Simulation summary

PET-OMat-S+D3(BJ) (machine-learned potential) gives a Te substitutional on Si (Te_Si) in zinc orthosilicate-II (on 1 of 4 sublattice sites) an energy of substitution of 6.7 eV.
MACE-MPA-0 (machine-learned potential) gives Al substituting for In in CsCl-type RhIn [Pm-3m] (1 in 16) an energy of substitution of -0.8 eV.
DFT (r2SCAN) predicts that an Al substitutional on C (Al_C) in rhombohedral barium carbodiimide (on 1 of 12 sublattice sites) has an energy of substitution of 3.7 eV.
DFT-PBEsol predicts that an Ir substitutional on Pd (Ir_Pd) (site 1 of 3) in orthorhombic Ni2Pd4Ge2Si [Amm2, #38] (on 1 of 16 sublattice sites) has an energy of substitution of 0.8 eV.
DFT (LDA) predicts that a Bi substitutional on S (Bi_S) (site 2 of 10) in triclinic InZn3AgS5 [P1, #1] (on 1 of 20 sublattice sites) (remark: doubtful: it includes the strain energy of another functional's geometry) has an energy of substitution of 3.8 eV.
r2SCAN+SOC predicts that Cu substituting for Ga (site 2 of 3) in Ga7Te10 [R32] (1 in 14) (remark: doubtful: it includes the strain energy of another functional's geometry) has an energy of substitution of 0.8 eV.
DFT (r2SCAN) gives a K substitutional on Sr (K_Sr) in cubic Sr2BaO [Fd-3m, #227] (on 1 of 16 sublattice sites) (remark: doubtful: the cells may be in different spin or electronic states, so their differences needn't come from the stated change) an energy of substitution of 0.4 eV.
r2SCAN+rVV10+SOC gives a Se substitutional on P (Se_P) in triclinic Bi2Ba5P [P-1, #2] (on 1 of 4 sublattice sites) (remark: doubtful: it includes the strain energy of another functional's geometry) an energy of substitution of -1.5 eV.
SOGGA gives a Sb substitutional on Si (Sb_Si) in tetragonal MnCu2SiSe4 [I-42m, #121] (on 1 of 4 sublattice sites) (remark: doubtful: it includes the strain energy of another functional's geometry) an energy of substitution of 1.3 eV.
PET-MAD-S 1.6 (machine-learned potential) gives Zn substituting for Tl in ThTl2Au2Te4 [C2/m] (1 in 8) an energy of substitution of 1.1 eV.
DFT-PBEsol gives Al substituting for Mo in MoP [P3m1] (1 in 18) an energy of substitution of 2.4 eV.
DFT (r2SCAN) predicts that a Mo substitutional on Sn (Mo_Sn) (3-fold site) in monoclinic tritin tetraoxide (Sn3O4) [P2_1/c, #14] (on 1 of 12 sublattice sites) (remark: doubtful: it includes the strain energy of another functional's geometry) has an energy of substitution of 3.0 eV.
DFT-PBEsol predicts that a Co substitutional on Pd (Co_Pd) (14-fold site) in orthorhombic Pd3B [Pnma, #62] (on 1 of 24 sublattice sites) has an energy of substitution of 1.0 eV.
PET-MAD-S 1.6+D3(BJ) (machine-learned potential) gives a Ge substitutional on As (Ge_As) (next to 4 In) in triclinic GaIn3PAs3 [P1, #1] (on 1 of 12 sublattice sites) an energy of substitution of 1.5 eV.
DFT-PBEsol predicts that Dy substituting for Y in Y2PTe [P63/mmc] (1 in 16) has an energy of substitution of 0.0 eV.
DFT (r2SCAN) predicts that an Au substitutional on Ag (Au_Ag) (next to 8 Ag and 4 Zn) in monoclinic ZnAg4 [C2/m, #12] (on 1 of 28 sublattice sites) has an energy of substitution of -0.3 eV.